Calculations on extra H atom at an interstitial site near the amorphous HfO2/amorphous Al2O3 interface (d = 1.1 Å from interface 1 into a-Al2O3, bonding: 1 O (q = +1), 1 Al + 1 Hf (q = -1)) with HSE06 hybrid DFT (remark: one site in one model; this method missed its lab check) yield an isotropic 1H hyperfine splitting constant of the atom bearing the most spin density, in the 0 charge state of 1341.2 MHz.